DFT results

PBEsol on HSE06 geometries predicts that the P-Ti pair (P_C–Ti_Si) in 4H-silicon carbide (4H polytype, charge 0, spin 1/2, on the quasi-cubic site of C and the quasi-cubic site of Si, about Cs symmetry, nucleus: C with 3 Si at 1.83 to 1.84 Å and 1 Ti at 2.04 Å, 2.04 Å from the atom with the most spin, mean of 2 alike) (remark: not fully relaxed) has an A_iso(¹³C) of -5.36 MHz, an axial component b of the carbon-13 hyperfine tensor (A∥ = a + 2b) of 2.60 MHz and a site spin magnetisation (Voronoi-cell integration) of 0.031 electrons.